When the (10-11) surface of Rh2Co3 in R-3m (11.2 Å film) is calculated with r²SCAN, the net magnetic moment μ is 1.5 Bohr magnetons per atom.
When Al3CuRu2 in Cmmm is calculated with GGA-PBEsol, the ΘD (elastic) is 528.0 K.
When the CaIrO3-type MgGeO3 (1 1 0) surface (8.1 Å film) is calculated with LDA, the CBM depth below vacuum is 4.3 eV.
When ordered CdS0.2Te0.8 in I-4m2 is calculated with HSE, the calculated maximum gap around the Fermi energy is 1.420 eV and the calculated gap between the highest occupied and lowest unoccupied levels is 1.420 eV.